Computed values

Within r2SCAN+SOC, ZrBr4 (space group P2/c) is found to have a valence spin splitting of 0.00 meV, a valence spin splitting coefficient α of 0.00 eV Å, a conduction spin splitting of 0.00 meV and a conduction spin splitting coefficient α of 0.00 eV Å.
Within r2SCAN+SOC, C10H10ClNO4 (space group P21/m) is found to have a valence spin splitting of 0.00 meV, a valence spin splitting coefficient α of 0.00 eV Å, a conduction spin splitting of 0.00 meV and a conduction spin splitting coefficient α of 0.00 eV Å.
Na2YIO6 (space group P21/c) was studied in r2SCAN+SOC, where its valence spin splitting equals 0.00 meV, its valence spin splitting coefficient α equals 0.00 eV Å, its conduction spin splitting equals 0.00 meV and its conduction spin splitting coefficient α equals 0.00 eV Å.
Within r2SCAN+SOC, C16H40As2N2Se6 (space group P-1) is found to have a valence spin splitting of 0.00 meV, a valence spin splitting coefficient α of 0.00 eV Å, a conduction spin splitting of 0.00 meV and a conduction spin splitting coefficient α of 0.00 eV Å.
NaAg3F4 (space group Pmmn) was studied in r2SCAN+SOC, where its valence spin splitting equals 0.00 meV, its valence spin splitting coefficient α equals 0.00 eV Å, its conduction spin splitting equals 0.00 meV and its conduction spin splitting coefficient α equals 0.00 eV Å.
Within r2SCAN+SOC, C10H12O3N2 (space group P1) is found to have a valence spin splitting of 0.00 meV and a conduction spin splitting of 0.00 meV.
Within r2SCAN+SOC, Ca8AuP5 (space group I-4) is found to have a valence spin splitting of 19 meV and a conduction spin splitting of 400 meV.
Within r2SCAN+SOC, Cu2ZrTe2S (space group C2/m) is found to have a valence spin splitting of 0.00 meV, a valence spin splitting coefficient α of 0.00 eV Å, a conduction spin splitting of 0.00 meV and a conduction spin splitting coefficient α of 0.00 eV Å.
RbZn4Sb3O12 (space group R3) was studied in r2SCAN+SOC, where its valence spin splitting equals 5 meV and its conduction spin splitting equals 0.00 meV.
Li2Mo4O13 (space group P-1) was studied in r2SCAN+SOC, where its valence spin splitting equals 0.00 meV, its valence spin splitting coefficient α equals 0.00 eV Å, its conduction spin splitting equals 0.00 meV and its conduction spin splitting coefficient α equals 0.00 eV Å.
CaSn2O3 (space group Pnma) was studied in r2SCAN+SOC, where its valence spin splitting equals 0.00 meV, its valence spin splitting coefficient α equals 0.00 eV Å, its conduction spin splitting equals 0.00 meV and its conduction spin splitting coefficient α equals 0.00 eV Å.
Cs2YScSe4 (space group P-3m1) was studied in r2SCAN+SOC, where its valence spin splitting equals 0.00 meV, its valence spin splitting coefficient α equals 0.00 eV Å, its conduction spin splitting equals 0.00 meV and its conduction spin splitting coefficient α equals 0.00 eV Å.
Within r2SCAN+SOC, NaAgIn2S4 (space group I-4) is found to have a valence spin splitting of 0.00 meV and a conduction spin splitting of 0.00 meV.
Within r2SCAN+SOC, BaMgP2O7 (space group P21/c) is found to have a valence spin splitting of 0.00 meV, a valence spin splitting coefficient α of 0.00 eV Å, a conduction spin splitting of 0.00 meV and a conduction spin splitting coefficient α of 0.00 eV Å.
Within r2SCAN+SOC, BrCl (space group Cmcm) is found to have a valence spin splitting of 0.00 meV, a valence spin splitting coefficient α of 0.00 eV Å, a conduction spin splitting of 0.00 meV and a conduction spin splitting coefficient α of 0.00 eV Å.
FrLiMgSe2 (space group I-4m2) was studied in r2SCAN+SOC, where its valence spin splitting equals 41 meV, its valence spin splitting coefficient α equals 0.20 eV Å and its conduction spin splitting equals 0.00 meV.